Q: What does vdW-DF give for NaOsO3 (001) (Pnma) (10.6 Å film)?
A: The electronic DOS in a window of about ±0.2 eV centered on the Fermi energy is 0.449 states/eV per atom.

Task: estimate the DFT-HSE06 result for ScNi (110) (Pm-3m) (13.3 Å film).
Answer: electronic DOS in a window of about ±0.2 eV centered on the Fermi energy 0.577 states/eV per atom